Computed values

DFT-r2SCAN predicts that a Ga atom (with a share of the trapped electrons; neighbours O at 1.90, 1.96, 2.02 and 2.07 Å; nearest metal In at 2.71 Å; 4.5 Å from the defect) at interstitial H (charge -1; as a hydroxyl; nearest metals Ga at 2.3 Å, Ga at 2.4 Å, In at 2.6 Å, In at 2.8 Å and Ga at 3.0 Å) in amorphous In-Ga oxide (In:Ga = 2:1) (remark: a learned potential made the glass; it may ionize in a larger cell; metals trap two of the electrons, and in HSE06 such forms are almost never as stable as charge +1; includes a lasting rearrangement of the glass) has an increase in s-electron count within the atomic sphere relative to the same atom without the defect of 0.07.

DFT-r2SCAN gives an In atom (with a share of the trapped electrons; neighbours O at 2.13, 2.27, 2.31, 2.46 and 2.53 Å; nearest metal Ga at 2.64 Å; 1.68 Å from the defect) at an O vacancy (charge 0; the missing O was bonded to 2 In and 1 Ga; nearest metals Ga at 1.6 Å, In at 1.7 Å, In at 2.7 Å, In at 2.9 Å and Ga at 3.4 Å) in amorphous InGaO_x (In/Ga = 1/2) (remark: a learned potential made the glass) an increase in s-electron count within the atomic sphere relative to the same atom without the defect of 0.12.

DFT-r2SCAN gives a Ga atom (with a share of the trapped electrons; neighbours O at 1.86, 1.91 and 1.93 Å; nearest metal Ga at 2.54 Å; 3.04 Å from the defect) at interstitial H (charge -1; as a hydroxyl; nearest metals Ga at 2.3 Å, Ga at 2.3 Å, Zn at 3.0 Å, Ga at 3.0 Å and Ga at 3.1 Å) in amorphous GaZnO_x (Ga/Zn = 5/1) (remark: a learned potential made the glass; the structure isn't a minimum in HSE06; metals trap two of the electrons) an increase in s-electron count within the atomic sphere relative to the same atom without the defect of 0.07.